DFT results

According to PBEsol+D3(BJ), C5H8BrIN2OTe (space group P-1) (remark: doubtful: it includes the strain energy of another functional's geometry) has an E_f of -0.3 eV per atom.
According to PET-MAD-S 1.6 (machine-learned potential), ordered Zn0.8Cd0.2S0.6Se0.4 (space group R3m) has a lowest optical phonon frequency at Γ (imaginary shown as negative) of -82.77 cm⁻¹.
At the MACE-MPA-0 (machine-learned potential) level, Al4As4B3P3 (space group R3m) (+0.75% uniaxial strain along [0001]) shows a cell volume per atom of 18 Å³/atom.
According to HSE06+D3(BJ), BiSiTe2Ti2 (space group P-4m2) (remark: without LO-TO splitting) has a highest Γ-point phonon frequency of 310 cm⁻¹.
According to PBEsol, O4SrW (space group P2/c) (+3% uniaxial strain along [001]) (remark: doubtful) has a conduction-band effective mass of 2.54 m0.
At the PBEsol level, C14H18Br2At2N2 (space group P-1) (+0.75% uniaxial strain along [100]) (remark: doubtful: the cell isn't fully relaxed) shows a cell volume per atom of 13 Å³/atom.
According to HSE06, AsBr2ClPb3 (space group P4/mmm) has a cell volume per atom of 33 Å³/atom.
According to MACE-MPA-0 (machine-learned potential), Co4FeGa3 (space group R-3m) (-2% biaxial strain in the (0001) plane) has a cell volume per atom of 12 Å³/atom.
According to r2SCAN, C40 Si2V has a calculated energy gap of 0.0 eV. Experimentally, Si2V (P6222) has a band gap of 0 eV (a metal, no gap).
At the r2SCAN level, Cl6Cs2KMo (space group Fm-3m) shows a calculated energy gap of 2.5 eV.
According to OFR2, Ga3Pd2RhY3 (space group P-62m) (remark: doubtful: it includes the strain energy of another functional's geometry) has an E_f of -0.9 eV per atom.
At the PBEsol level, FeGaIn (space group Pmmm) (spins alternating (001) planes) shows a cell volume per atom of 17 Å³/atom.
At the SevenNet-l3i5 (machine-learned potential) level, Au4Ag3 (space group Immm) shows a lowest optical phonon frequency at Γ (imaginary shown as negative) of 30.18 cm⁻¹.
According to HSE06, Sc6TeO12 (space group R-3) (at 12 GPa) has a strong-absorption onset (α = 10 μm⁻¹) of 6.724 eV, a reflectivity R(λ = 589 nm) of 10.52 %, a refractive index n (λ = 589 nm) of 1.960, an optical constant k at λ = 589 nm of 0.000 and a refractive index n (λ = 193 nm) of 2.434.
At the GFN1-xTB (tight binding) level, Ag7Cu (space group P4/mmm) (-2% biaxial strain in the (110) plane) shows a cell volume per atom of 18 Å³/atom.
According to GFN1-xTB (tight binding), lonsdaleite (C) has a K_0 of 529 GPa. In experiments on C (diamond), the bulk modulus is 443 GPa (isothermal).